Computed values

a-SiO2 with a surface OH coverage of 4.1 per nm², reaction Mo(PhEt)2 → Mo(PhEt)* + PhEt (Mo(PhEt)2 = bis(ethylbenzene)molybdenum), in-plane cell area 1.45 nm²; rev-vdW-DF2//r2SCAN+rVV10 (remark: r2SCAN+rVV10 missed its lab check on barriers; a lower path may exist; from a constrained structure, not a true saddle; one patch of a glass that a learned potential made; the slab has a lower form); reaction barrier from the adsorbed state 2.29 eV; ΔE‡ relative to the separated reactants 1.22 eV
gaseous Mn(OAc)2, name: bis(acetato)manganese; B2GP-PLYP-D3(BJ)//ωB97X-D3(BJ) (remark: not checked against measurements); adiabatic ionisation potential (AIP) 8.24 eV
detachment of the CH2CHCHCHCHCH ring from Rh(cyclo[CH2CHCHCHCHCH])* on Rh(111), with both the ring and Rh remaining adsorbed; r2SCAN+rVV10//rev-vdW-DF2 (remark: this method puts whole depositions too far uphill; the slab's lower magnetic state isn't used); ΔrE for separately adsorbed species -0.05 eV
cubic wolfram (#229), substitutional Ge (W site) at the 1/2⟨111⟩ dislocation of edge character, Burgers vector b = 1/2⟨111⟩, ξ = ⟨112⟩, glide on (110), linear defect density of 1 per 7.7 Å; RPBE on PBEsol geometries (remark: the same calculation in r2SCAN missed its lab check); binding energy to the dislocation (positive = attractive) 1.21 eV
HfO2 (polar orthorhombic, No. 29) doped with La and Nb on 12.5% and 12.5% of the cation sites respectively, zero external stress, one Hf24La4Nb4O64 SQS supercell, one domain, index 1 for the long axis and 3 for the polar axis, pointing along P relative to fluorite; LDA (remark: not checked against measurements); piezoelectric strain coefficient d33 -8.1 pm/V; piezoelectric strain coefficient d31 -3.3 pm/V; piezoelectric strain coefficient d32 0.8 pm/V; piezoelectric strain coefficient d15 -2.7 pm/V; piezoelectric strain coefficient d24 11.4 pm/V; effective piezoelectric coefficient d33,f of a clamped film along c -8.74 pm/V
C54 titanium disilicide (#70), defect pair of platinum on the titanium site and a titanium vacancy, in the lowest-energy configuration along its migration path; r2SCAN (remark: a rival form or path lies close; not checked against measurements); V_rel -5.5 Å³
wurtzite AlN with Ca on 25% of the cation sites and Ti on 25% of the cation sites, stress-free, one quasi-random Al24Ca12Ti12N48 cell; LDA; longitudinal wave velocity along the c axis at constant electric displacement 7.91 km/s
monoclinic zirconium oxide (#14), defect pair of yttrium on the zirconium site and hydrogen at an interstitial site, charge 0, C1 symmetry, local vibrational mode: the 2nd highest of 2, a bend or wag of H across its bond to O; PBEsol at r2SCAN's lattice; harmonic vibrational wavenumber 859 cm-1
the reaction SiHBr* → SiBr* + H* on Si-terminated TiSi(210) (axes b < c < a); r2SCAN+rVV10//rev-vdW-DF2 (remark: the same calculation in rev-vdW-DF2 missed its lab check); ETS − EIS, with the adsorbed reactant as initial state 0.54 eV
Y-substituted AlN in the layered hexagonal phase, kept flat, with Y at 4.17% cation-site occupancy, zero pressure, one Al46Y2N48 SQS; r2SCAN+rVV10; unit-cell volume per cation site 19.98 Å³; c/a 1.262
W at the coincidence interface of Ru(0001) with β-Si3N4(0001), on the most open Ru position, 1 solute per 1.58 nm², 25:3 surface-cell ratio, 30° in-plane rotation, Si3N4 under 2.6% and 2.6% strain; r2SCAN (remark: not checked against measurements; an idealized interface, with no sites tried inside the Si3N4); impurity segregation energy with respect to the substitutional position in bulk Ru (negative = attractive) 0.04 eV
the gas-phase silylation ScBr3 + SiH4 → Sc(SiH3)Br2 + HBr; collision-limit rate theory on r2SCAN-D4//ωB97X-D3(BJ) (remark: not checked against measurements; no saddle was found, and the real rate may be far lower); decadic logarithm of an upper limit on the reaction rate constant in cm³ per molecule per second at 100 °C in the high-pressure limit -39.8; decadic logarithm of an upper limit on the reaction rate constant in cm³ per molecule per second at 200 °C in the high-pressure limit -33.1; decadic logarithm of an upper limit on the reaction rate constant in cm³ per molecule per second at 300 °C in the high-pressure limit -28.7; decadic logarithm of an upper limit on the reaction rate constant in cm³ per molecule per second at 400 °C in the high-pressure limit -25.5